According to r2SCAN, the recoil ejection of MoBr from the surface of initially adsorbate-free Mo(110) slab with Br added at an areal density of 4.8 nm⁻² (kick along the outward normal to the group MoBr as a whole with ligands that it shared with its neighbours, which has 10 Mo-Mo and 2 Br-Mo bonds to the surface and whose Mo lies 2.13 Å below the highest atom, 0.84 nm² cell at 0 K) (remark: this method missed its lab check on differences between elements' cohesive energies) has a frozen-fragment dissociation energy for loss of neutral MoBr of 8.43 eV.
According to TASK on r²SCAN+rVV10 geometries, a short-circuited Mo(110)/Hf0.5Zr0.5O2(001)/Mo(110) capacitor with a polar Pca2_1 film (8 cation planes thick, ordered alloy, bcc Mo strained to fit the film, abrupt single-domain model, polarization counted from cubic fluorite, with W in place of the metal of the electrode's first plane at its top interface, at the top electrode) (remark: the same calculation in r2SCAN+rVV10 missed its lab check; includes any change in the interface's bonding) has a ΔΦ_B for electrons (P away from electrode − P toward electrode) of -0.53 eV.
According to PBEsol ΔSCF on HSE06 geometries, an O atom (bonded to 4 Al at 1.94 to 2.17 Å; 2.7 Å from the defect's centre; 2.0 Å into the amorphous Al2O3 from the interface) at an O vacancy (charge +2; 1.9 Å into the amorphous Al2O3 from the interface) in a stack of a-Al2O3 on a-InGa3Zn2O8 (remark: atoms' shifts narrowly missed their lab check; one small model of the interface) has a core-level shift (CLS) of O 1s from its mean binding energy inside the pristine (defect-free) amorphous Al2O3 of 0.90 eV, an initial-state contribution to the O 1s core-level shift relative to the mean line position inside defect-free amorphous Al2O3 of 1.38 eV and an O 1s final-state shift, referenced to the mean peak position in the interior of the pristine amorphous Al2O3 of -0.48 eV.
According to TASK on r²SCAN geometries, Ge (Fd-3m) with Pb on 0.781% of the Ge sites (3.4×10²⁰ cm⁻³) (periodic array of neutral dopants, at the undoped r2SCAN lattice, no spin-orbit coupling, conduction band edge taken at L) (remark: not checked against measurements) has a relative conduction band velocity at E_F assuming one electron per dopant (doped over undoped, with the dopant-array band-folding correction) of 1, a Bloch character of the unfolded conduction band at the filling level for one electron per dopant atom of 99 %, a Pb-derived fraction of the conduction band (CB) at the nominal Fermi level for one electron per impurity of 0.6 % and a pre-doping CB weight on the replaced atom at E_F for 1 e⁻ per dopant of 0.8 %.